The initial uptake of Mo(CO)6 after the inhibitor butylamine (100 Pa; a full layer wherever it stays) on bare molybdenum(110) versus amorphous SiO2, OH coverage 4.1 nm⁻² (precursor pressure of 10 Pa) was studied in transition-state theory on optB88-vdW//r2SCAN+rVV10 (no better than guessing on published processes) (remark: r2SCAN+rVV10 missed its lab check on sticking probabilities; first steps on ideal surfaces, not a film's selectivity; one patch of a glass that a learned potential made; the slab has a lower form; this approach missed its lab check on selectivity), where its log10 uptake rate on Mo(110) minus log10 uptake rate on SiO2 at 150 °C equals -38.6. trimethylgallium adsorbed on clean TiN(100) (associative (non-dissociative) adsorption at 0.86 nm⁻²) was studied in r2SCAN+rVV10, where its Bader charge on the adsorbate (net, positive for electron loss) equals -0.15 e and its ΔWF on adsorption equals 0.20 eV. H2 adsorbed on bare tetragonal W2N(001), of the β-Mo2N type (in-plane cell area 1.46 nm², pressure of the gas 10 Pa) was studied in transition-state theory on optB88-vdW//r2SCAN+rVV10 (remark: not checked against measurements; its electronic state is in doubt; the adsorbed molecule has a nearly broken bond; the slab has a lower form), where its log10 of the equilibrium site occupancy (fraction of sites) by the intact molecule at 250 °C, neglecting reactions equals -5.0. A Ge–C defect pair (Ge_Si–C_O) in alpha-quartz O2Si [P3_221, no. 154] (charge -1, spin 1/2, about C1 symmetry, nucleus: O with 1 Si at 1.59 Å and 1 Ge at 1.78 Å, 3.01 Å from the atom with the most spin) was studied in HSE06, where its principal component of A(¹⁷O) with the smallest absolute value equals -12.1 MHz, its intermediate-magnitude principal value of the ¹⁷O hyperfine tensor equals -12.1 MHz, its ¹⁷O HFC principal value Aii (greatest in magnitude) equals -21.5 MHz and its core spin-polarisation contribution to A_iso(¹⁷O) equals 2.11 MHz.